First-principles data

When Ti₂Ni₄CdGa in P4/mmm is calculated with LDA, the D(E) averaged from about 0.2 eV below to about 0.2 eV above E_F is 0.915 states/eV per atom.
When LaAlO in P4/nmm (-1% isotropic strain within the (001) plane) is calculated with HSE06, the D(E) averaged from about 0.2 eV below to about 0.2 eV above E_F is 0.382 states/eV per atom.